Relaxed structures from a DFT study of interstitial Cu at the Zn core of the 30° Shockley partial in ZnSe (F-43m)

They can include metastable forms and reference structures, such as a clean host or a free molecule. Learned potentials proposed many of the starting structures, and made any amorphous part.

The defect in the perfect supercell (CuSe288Zn288), relaxed in r2SCAN:
577
Lattice="20.8208 -19.63 0 20.8208 19.63 0 0 0 16.0279" pbc="T T T"
Se 20.823 -17.173 0.004
Zn 23.139 -16.355 0.004
Se 16.195 -13.902 0.004
Se 23.136 -13.904 0.004
Zn 18.509 -13.083 0.004
Zn 25.449 -13.087 0.004
Se 11.57 -10.632 0.003
Se 18.509 -10.632 0.004
Se 25.447 -10.634 0.004
Zn 13.883 -9.814 0.003
Zn 20.822 -9.814 0.004
Zn 27.759 -9.818 0.004
Se 13.883 -7.361 0.003
Se 20.821 -7.362 0.004
Se 27.759 -7.364 0.004
Zn 9.26 -6.544 0.004
Zn 16.196 -6.544 0.003
Zn 23.134 -6.545 0.004
Zn 30.068 -6.546 0.005
Se 9.259 -4.091 0.004
Se 16.196 -4.091 0.003
Se 23.134 -4.092 0.003
Se 30.068 -4.092 0.004
Se 37.025 -4.097 0.012
Zn 4.637 -3.27 0.005
Zn 11.573 -3.273 0.004
Zn 18.509 -3.274 0.003
Zn 25.444 -3.273 0.003
Zn 32.372 -3.269 0.011
Se 4.631 -0.818 0.004
Se 11.57 -0.82 0.004
Se 18.509 -0.82 0.004
Se 25.448 -0.82 0.003
Se 32.387 -0.818 0.004
Se 39.333 -0.815 0.006
Zn 0.007 0.008 0.008
Zn 6.947 0 0.004
Zn 13.884 -0.004 0.004
Zn 20.822 -0.005 0.004
Zn 27.758 0 0.004
Zn 34.693 0.014 0.011
Se 20.824 2.449 0.004
Se 6.942 2.453 0.004
Se 13.883 2.451 0.004
Se 27.762 2.452 0.003
Se 34.702 2.46 0.004
Zn 9.257 3.269 0.004
Zn 16.196 3.264 0.004
Zn 23.136 3.267 0.004
Zn 30.073 3.273 0.004
Zn 37.015 3.279 0.005
Se 9.254 5.723 0.004
Se 16.196 5.721 0.004
Se 23.138 5.722 0.004
Se 30.077 5.725 0.003
Zn 11.566 6.537 0.004
Zn 18.509 6.533 0.005
Zn 25.452 6.539 0.004
Zn 32.389 6.546 0.003
Se 11.565 8.993 0.004
Se 18.512 8.991 0.005
Se 25.453 8.994 0.004
Zn 13.876 9.805 0.008
Zn 20.826 9.807 0.005
Zn 27.767 9.813 0.004
Se 13.879 12.263 0.006
Se 20.827 12.264 0.006
Se 27.766 12.266 0.004
Zn 16.187 13.074 0.011
Zn 23.144 13.084 0.005
Se 23.141 15.538 0.005
Zn 18.517 16.369 0.011
Zn 19.667 -16.353 2.007
Se 19.665 -13.903 2.007
Se 26.605 -13.906 2.007
Zn 15.038 -13.083 2.007
Zn 21.979 -13.085 2.007
Se 15.039 -10.632 2.007
Se 21.978 -10.633 2.007
Se 28.917 -10.635 2.007
Zn 10.414 -9.815 2.007
Zn 17.352 -9.813 2.007
Zn 24.29 -9.816 2.007
Se 10.414 -7.362 2.007
Se 17.352 -7.361 2.007
Se 24.29 -7.363 2.007
Se 31.229 -7.365 2.007
Zn 12.728 -6.544 2.007
Zn 19.665 -6.544 2.007
Zn 26.601 -6.545 2.007
Zn 33.536 -6.546 2.007
Se 5.789 -4.092 2.007
Se 12.727 -4.091 2.007
Se 19.665 -4.091 2.007
Se 26.601 -4.092 2.007
Se 33.544 -4.091 2.007
Zn 8.104 -3.272 2.007
Zn 15.041 -3.274 2.007
Zn 21.977 -3.274 2.007
Zn 28.909 -3.271 2.007
Zn 35.852 -3.267 2.007
Se 1.162 -0.818 2.007
Se 8.101 -0.819 2.007
Se 15.04 -0.82 2.007
Se 21.979 -0.821 2.007
Se 28.917 -0.819 2.007
Se 35.859 -0.817 2.007
Zn 3.478 0.003 2.007
Zn 10.415 -0.002 2.007
Zn 17.353 -0.004 2.007
Zn 24.291 -0.003 2.007
Zn 31.226 0.003 2.007
Zn 38.17 0.009 2.007
Se 3.473 2.454 2.007
Se 10.412 2.452 2.007
Se 17.353 2.45 2.007
Se 24.293 2.451 2.007
Se 31.232 2.454 2.007
Se 38.173 2.457 2.007
Zn 5.788 3.272 2.007
Zn 12.726 3.266 2.007
Zn 19.666 3.265 2.007
Zn 26.605 3.27 2.007
Zn 33.541 3.279 2.007
Se 12.725 5.722 2.007
Se 19.668 5.721 2.007
Se 26.608 5.723 2.007
Se 33.546 5.729 2.007
Zn 8.097 6.541 2.007
Zn 15.037 6.534 2.007
Zn 21.982 6.537 2.007
Zn 28.92 6.542 2.007
Se 15.039 8.992 2.007
Se 21.982 8.993 2.007
Se 28.922 8.995 2.007
Zn 10.407 9.81 2.007
Zn 17.351 9.805 2.007
Zn 24.297 9.811 2.007
Se 17.355 12.263 2.007
Se 24.297 12.266 2.007
Zn 19.669 13.083 2.007
Zn 26.612 13.085 2.007
Se 19.671 15.538 2.007
Zn 21.987 16.361 2.007
Se 20.823 -17.173 4.01
Zn 23.139 -16.355 4.01
Se 16.195 -13.902 4.01
Se 23.136 -13.904 4.01
Zn 18.509 -13.083 4.01
Zn 25.449 -13.087 4.01
Se 11.57 -10.632 4.011
Se 18.509 -10.632 4.01
Se 25.447 -10.634 4.01
Zn 13.883 -9.814 4.01
Zn 20.822 -9.814 4.01
Zn 27.759 -9.818 4.01
Se 13.883 -7.361 4.01
Se 20.821 -7.362 4.011
Se 27.759 -7.364 4.01
Zn 9.26 -6.544 4.01
Zn 16.196 -6.544 4.01
Zn 23.134 -6.545 4.011
Zn 30.068 -6.546 4.008
Se 9.259 -4.091 4.01
Se 16.196 -4.091 4.011
Se 23.134 -4.092 4.011
Se 30.068 -4.092 4.009
Se 37.025 -4.097 4.001
Zn 4.637 -3.27 4.008
Zn 11.573 -3.273 4.01
Zn 18.509 -3.274 4.01
Zn 25.445 -3.273 4.011
Zn 32.372 -3.269 4.002
Se 4.631 -0.818 4.01
Se 11.57 -0.82 4.01
Se 18.509 -0.82 4.01
Se 25.448 -0.82 4.011
Se 32.387 -0.818 4.01
Se 39.333 -0.814 4.008
Zn 0.008 0.008 4.006
Zn 6.947 0 4.01
Zn 13.884 -0.004 4.01
Zn 20.822 -0.005 4.01
Zn 27.758 0 4.01
Zn 34.693 0.014 4.002
Se 20.824 2.449 4.01
Se 6.943 2.453 4.01
Se 13.883 2.451 4.01
Se 27.762 2.453 4.01
Se 34.702 2.46 4.01
Zn 9.257 3.269 4.01
Zn 16.196 3.264 4.01
Zn 23.136 3.267 4.01
Zn 30.073 3.273 4.01
Zn 37.015 3.279 4.008
Se 9.254 5.723 4.01
Se 16.196 5.721 4.01
Se 23.138 5.722 4.009
Se 30.077 5.725 4.01
Zn 11.566 6.537 4.01
Zn 18.509 6.533 4.008
Zn 25.452 6.539 4.01
Zn 32.389 6.546 4.011
Se 11.565 8.993 4.01
Se 18.512 8.991 4.008
Se 25.453 8.994 4.009
Zn 13.876 9.805 4.006
Zn 20.826 9.807 4.008
Zn 27.767 9.813 4.01
Se 13.879 12.263 4.008
Se 20.827 12.264 4.007
Se 27.766 12.266 4.009
Zn 16.187 13.074 4.002
Zn 23.144 13.084 4.008
Se 23.142 15.538 4.008
Zn 18.517 16.369 4.002
Zn 35.794 -3.227 5.91
Zn 19.668 -16.351 6.012
Se 19.666 -13.902 6.014
Se 26.605 -13.906 6.014
Zn 15.038 -13.083 6.013
Zn 21.98 -13.084 6.013
Se 15.039 -10.632 6.014
Se 21.978 -10.633 6.014
Se 28.916 -10.636 6.014
Zn 10.414 -9.815 6.014
Zn 17.352 -9.814 6.014
Zn 24.291 -9.815 6.014
Se 10.414 -7.362 6.014
Se 17.352 -7.362 6.014
Se 24.29 -7.363 6.014
Se 31.227 -7.365 6.013
Zn 33.535 -6.555 6.003
Zn 12.728 -6.544 6.014
Zn 19.665 -6.544 6.014
Zn 26.601 -6.545 6.014
Se 5.792 -4.092 6.01
Se 12.727 -4.091 6.014
Se 19.665 -4.091 6.014
Se 26.602 -4.091 6.014
Se 33.528 -4.097 6.014
Zn 8.107 -3.272 6.013
Zn 15.04 -3.274 6.014
Zn 21.977 -3.274 6.014
Zn 28.911 -3.271 6.013
Se 1.162 -0.815 6.01
Se 8.101 -0.819 6.014
Se 15.039 -0.82 6.014
Se 21.979 -0.82 6.014
Se 28.917 -0.819 6.014
Se 35.859 -0.8 6.014
Zn 3.481 0.004 6.012
Zn 10.415 -0.002 6.014
Zn 17.353 -0.005 6.014
Zn 24.291 -0.003 6.014
Zn 31.225 0.004 6.011
Zn 38.179 0.013 6.003
Se 3.473 2.455 6.013
Se 10.412 2.452 6.014
Se 17.353 2.45 6.014
Se 24.293 2.451 6.014
Se 31.231 2.455 6.014
Se 38.173 2.459 6.013
Zn 5.788 3.272 6.013
Zn 12.726 3.266 6.013
Zn 19.667 3.262 6.013
Zn 26.605 3.27 6.013
Zn 33.541 3.277 6.013
Se 12.724 5.722 6.013
Se 19.669 5.718 6.01
Se 26.607 5.723 6.013
Se 33.546 5.728 6.014
Zn 8.097 6.54 6.013
Zn 15.037 6.531 6.012
Zn 21.983 6.534 6.013
Zn 28.92 6.543 6.014
Se 15.037 8.99 6.011
Se 21.984 8.992 6.011
Se 28.921 8.996 6.013
Zn 10.405 9.809 6.012
Zn 17.346 9.799 6.003
Zn 24.3 9.809 6.012
Se 17.36 12.261 6.003
Se 24.298 12.265 6.011
Zn 19.674 13.08 6.004
Zn 26.615 13.084 6.013
Se 19.675 15.535 6.003
Zn 21.99 16.368 6.003
Se 20.824 -17.171 8.017
Zn 23.14 -16.353 8.016
Se 16.195 -13.902 8.017
Se 23.136 -13.903 8.017
Zn 18.509 -13.083 8.017
Zn 25.45 -13.086 8.017
Se 11.569 -10.633 8.017
Se 18.509 -10.632 8.017
Se 25.448 -10.634 8.017
Zn 13.883 -9.814 8.017
Zn 20.822 -9.814 8.017
Zn 27.759 -9.817 8.017
Se 13.883 -7.362 8.017
Se 20.821 -7.362 8.017
Se 27.759 -7.363 8.017
Zn 9.26 -6.544 8.017
Zn 16.196 -6.544 8.017
Zn 23.134 -6.545 8.017
Zn 30.068 -6.546 8.016
Se 9.258 -4.091 8.017
Se 16.196 -4.091 8.017
Se 23.134 -4.091 8.017
Se 30.069 -4.092 8.017
Se 36.998 -4.078 7.986
Zn 4.649 -3.27 8.012
Zn 11.572 -3.273 8.017
Zn 18.509 -3.274 8.017
Zn 25.445 -3.273 8.017
Zn 32.371 -3.263 8.017
Se 4.631 -0.818 8.017
Se 11.57 -0.82 8.017
Se 18.509 -0.82 8.017
Se 25.448 -0.82 8.017
Se 32.384 -0.815 8.017
Se 39.331 -0.803 8.017
Zn 0.011 0.012 8.006
Zn 6.948 0.001 8.017
Zn 13.884 -0.004 8.017
Zn 20.822 -0.005 8.017
Zn 27.758 0 8.017
Zn 34.687 0.013 8.017
Se 6.942 2.453 8.017
Se 13.882 2.451 8.017
Se 20.823 2.45 8.017
Se 27.762 2.453 8.017
Se 34.702 2.459 8.017
Zn 9.257 3.269 8.017
Zn 16.196 3.263 8.017
Zn 23.137 3.266 8.017
Zn 30.073 3.273 8.017
Zn 37.015 3.279 8.016
Se 9.253 5.723 8.017
Se 16.196 5.721 8.017
Se 23.138 5.721 8.017
Se 30.076 5.725 8.017
Zn 11.566 6.535 8.016
Zn 18.513 6.522 8.012
Zn 25.452 6.538 8.017
Zn 32.389 6.546 8.017
Se 11.564 8.992 8.017
Se 18.519 8.987 8.004
Se 25.453 8.994 8.016
Zn 13.873 9.8 8.006
Zn 20.838 9.8 8.017
Zn 27.768 9.812 8.017
Se 13.868 12.261 8.017
Se 20.832 12.261 8.006
Se 27.766 12.267 8.017
Zn 16.168 13.047 7.973
Zn 23.154 13.075 8.017
Se 23.147 15.533 8.003
Zn 18.536 16.396 7.972
Zn 19.668 -16.352 10.021
Se 19.666 -13.902 10.021
Se 26.606 -13.904 10.021
Zn 15.038 -13.083 10.021
Zn 21.98 -13.084 10.021
Se 15.039 -10.632 10.021
Se 21.978 -10.633 10.021
Se 28.917 -10.635 10.021
Zn 10.414 -9.815 10.021
Zn 17.352 -9.814 10.021
Zn 24.291 -9.815 10.021
Se 10.414 -7.362 10.021
Se 17.352 -7.362 10.021
Se 24.291 -7.363 10.021
Se 31.226 -7.365 10.021
Zn 12.728 -6.544 10.021
Zn 19.665 -6.544 10.021
Zn 26.601 -6.545 10.021
Zn 33.53 -6.55 10.021
Se 5.789 -4.091 10.021
Se 12.727 -4.091 10.021
Se 19.665 -4.091 10.021
Se 26.602 -4.091 10.021
Se 33.531 -4.095 10.021
Zn 8.106 -3.272 10.021
Zn 15.04 -3.274 10.021
Zn 21.977 -3.274 10.021
Zn 28.91 -3.271 10.021
Zn 35.805 -3.234 10.021
Se 1.161 -0.8 10.021
Se 8.1 -0.819 10.021
Se 15.039 -0.82 10.021
Se 21.979 -0.82 10.021
Se 28.916 -0.819 10.021
Se 35.858 -0.803 10.021
Zn 3.488 0.012 10.021
Zn 10.415 -0.003 10.021
Zn 17.353 -0.005 10.021
Zn 24.291 -0.003 10.021
Zn 31.222 0.006 10.021
Zn 38.172 0.016 10.021
Se 3.474 2.459 10.021
Se 10.411 2.451 10.021
Se 17.353 2.45 10.021
Se 24.293 2.451 10.021
Se 31.231 2.456 10.021
Se 38.173 2.46 10.021
Zn 5.79 3.274 10.021
Zn 12.725 3.263 10.021
Zn 19.667 3.263 10.021
Zn 26.605 3.27 10.021
Zn 33.541 3.278 10.021
Se 12.72 5.719 10.021
Se 19.667 5.721 10.021
Se 26.607 5.723 10.021
Se 33.546 5.728 10.021
Zn 8.098 6.541 10.021
Zn 15.032 6.522 10.021
Zn 21.983 6.532 10.021
Zn 28.92 6.542 10.021
Se 15.022 8.987 10.021
Se 21.986 8.991 10.021
Se 28.921 8.996 10.021
Zn 17.352 9.675 10.021
Zn 10.406 9.809 10.021
Zn 24.303 9.806 10.021
Se 17.353 12.226 10.021
Se 24.3 12.263 10.021
Zn 19.72 13.047 10.021
Zn 26.617 13.085 10.021
Cu 17.357 14.717 10.018
Se 19.705 15.553 10.021
Zn 22.11 16.404 10.021
Se 20.824 -17.171 12.025
Zn 23.14 -16.353 12.026
Se 16.195 -13.902 12.024
Se 23.136 -13.903 12.025
Zn 18.509 -13.083 12.025
Zn 25.45 -13.086 12.025
Se 11.569 -10.632 12.024
Se 18.509 -10.632 12.024
Se 25.448 -10.634 12.024
Zn 13.883 -9.814 12.024
Zn 20.822 -9.814 12.024
Zn 27.759 -9.817 12.025
Se 13.883 -7.362 12.024
Se 20.821 -7.362 12.024
Se 27.759 -7.363 12.024
Zn 9.26 -6.544 12.024
Zn 16.196 -6.544 12.024
Zn 23.134 -6.545 12.024
Zn 30.068 -6.546 12.026
Se 9.258 -4.091 12.024
Se 16.196 -4.091 12.024
Se 23.134 -4.091 12.024
Se 30.069 -4.092 12.024
Zn 4.649 -3.27 12.029
Zn 11.572 -3.273 12.024
Zn 18.509 -3.274 12.024
Zn 25.445 -3.273 12.024
Zn 32.371 -3.263 12.025
Se 4.631 -0.818 12.025
Se 11.57 -0.82 12.024
Se 18.509 -0.82 12.024
Se 25.448 -0.82 12.024
Se 32.384 -0.815 12.024
Se 39.331 -0.804 12.024
Zn 0.011 0.012 12.035
Zn 6.948 0.001 12.025
Zn 13.884 -0.004 12.024
Zn 20.822 -0.005 12.024
Zn 27.758 0 12.025
Zn 34.687 0.013 12.025
Se 6.942 2.453 12.025
Se 13.882 2.451 12.024
Se 20.823 2.45 12.024
Se 27.762 2.453 12.024
Se 34.702 2.459 12.024
Zn 9.257 3.269 12.025
Zn 16.196 3.263 12.025
Zn 23.137 3.266 12.024
Zn 30.073 3.273 12.025
Zn 37.015 3.279 12.026
Se 9.253 5.723 12.025
Se 16.196 5.721 12.025
Se 23.138 5.722 12.025
Se 30.076 5.725 12.024
Zn 11.566 6.535 12.026
Zn 18.513 6.521 12.029
Zn 25.452 6.538 12.024
Zn 32.389 6.546 12.024
Se 11.564 8.992 12.025
Se 18.518 8.987 12.038
Se 25.453 8.994 12.025
Zn 13.873 9.8 12.035
Zn 20.838 9.8 12.024
Zn 27.768 9.812 12.024
Se 13.868 12.261 12.025
Se 20.831 12.261 12.035
Se 27.766 12.267 12.025
Zn 23.154 13.075 12.024
Se 23.148 15.533 12.038
Se 36.999 -4.078 12.054
Zn 16.168 13.047 12.069
Zn 18.536 16.396 12.069
Zn 19.668 -16.351 14.03
Se 19.666 -13.902 14.028
Se 26.605 -13.906 14.028
Zn 15.038 -13.083 14.028
Zn 21.98 -13.084 14.028
Se 15.039 -10.632 14.028
Se 21.978 -10.633 14.028
Se 28.916 -10.636 14.028
Zn 10.414 -9.815 14.028
Zn 17.352 -9.814 14.028
Zn 24.291 -9.815 14.028
Se 10.414 -7.362 14.028
Se 17.352 -7.361 14.028
Se 24.29 -7.363 14.028
Se 31.227 -7.365 14.029
Zn 33.535 -6.555 14.038
Zn 12.728 -6.544 14.028
Zn 19.665 -6.544 14.028
Zn 26.601 -6.545 14.028
Se 5.792 -4.092 14.032
Se 12.727 -4.091 14.028
Se 19.665 -4.091 14.028
Se 26.602 -4.091 14.028
Se 33.528 -4.097 14.028
Zn 8.107 -3.272 14.029
Zn 15.04 -3.274 14.028
Zn 21.977 -3.274 14.028
Zn 28.911 -3.271 14.029
Se 1.162 -0.815 14.031
Se 8.101 -0.819 14.028
Se 15.039 -0.82 14.028
Se 21.979 -0.82 14.028
Se 28.917 -0.819 14.028
Se 35.859 -0.8 14.028
Zn 3.481 0.004 14.03
Zn 10.415 -0.002 14.028
Zn 17.353 -0.005 14.028
Zn 24.291 -0.003 14.028
Zn 31.225 0.004 14.031
Zn 38.178 0.013 14.038
Se 3.473 2.455 14.028
Se 10.412 2.452 14.028
Se 17.353 2.45 14.028
Se 24.293 2.451 14.028
Se 31.232 2.455 14.028
Se 38.173 2.459 14.029
Zn 5.788 3.272 14.028
Zn 12.726 3.266 14.028
Zn 19.667 3.262 14.029
Zn 26.605 3.27 14.028
Zn 33.541 3.278 14.029
Se 12.724 5.722 14.028
Se 19.669 5.718 14.032
Se 26.607 5.723 14.028
Se 33.546 5.728 14.028
Zn 8.097 6.54 14.028
Zn 15.037 6.531 14.03
Zn 21.983 6.535 14.029
Zn 28.92 6.543 14.028
Se 15.037 8.99 14.031
Se 21.984 8.992 14.03
Se 28.921 8.996 14.028
Zn 10.405 9.809 14.03
Zn 17.346 9.799 14.038
Zn 24.3 9.809 14.029
Se 17.36 12.261 14.038
Se 24.298 12.265 14.03
Zn 19.674 13.08 14.038
Zn 26.615 13.084 14.029
Se 19.674 15.535 14.038
Zn 21.99 16.368 14.038
Zn 35.794 -3.227 14.131
